{"formula": "the gas-phase reaction ZnCl(hfac) → ZnCl + hfac", "case": "hfac: hexafluoroacetylacetonato", "xc": "a collision-limit estimate on r2SCAN-D4//PBE0-D3(BJ)", "remark": "not checked against measurements", "upper-limit estimate of log10(k∞ / s⁻¹) at T = 200 °C": -25.2, "upper-limit estimate of log10(k∞ / s⁻¹) at T = 300 °C": -17.3, "upper-limit estimate of log10(k∞ / s⁻¹) at T = 400 °C": -11.8}
{"formula": "gas-phase reaction TaF4I → TaF3I + F", "xc": "a collision-limit estimate on ωB97M(2)//PBE0-D3(BJ)", "remark": "not checked against measurements", "upper-limit estimate of log10(k∞ / s⁻¹) at T = 200 °C": -44.4, "upper-limit estimate of log10(k∞ / s⁻¹) at T = 300 °C": -33.5, "upper-limit estimate of log10(k∞ / s⁻¹) at T = 400 °C": -25.9}
{"formula": "gas-phase reaction YCp2(nPr) → YCp2 + nPr", "xc": "a collision-limit estimate on ωB97M-V//PBE0-D3(BJ)", "remark": "not checked against measurements", "upper-limit estimate of log10(k∞ / s⁻¹) at T = 200 °C": -11.8, "upper-limit estimate of log10(k∞ / s⁻¹) at T = 300 °C": -6.2, "upper-limit estimate of log10(k∞ / s⁻¹) at T = 400 °C": -2.2}
{"formula": "gas-phase reaction Co(mmp)3 → Co(mmp)2 + mmp", "case": "mmp: 1-methoxy-2-methyl-2-propoxo", "xc": "a collision-limit estimate on ωB97M-V//PBE0-D3(BJ)", "remark": "not checked against measurements; a ground state's spin is unsure", "upper-limit estimate of log10(k∞ / s⁻¹) at T = 200 °C": 1.5, "upper-limit estimate of log10(k∞ / s⁻¹) at T = 300 °C": 5.0, "upper-limit estimate of log10(k∞ / s⁻¹) at T = 400 °C": 7.4}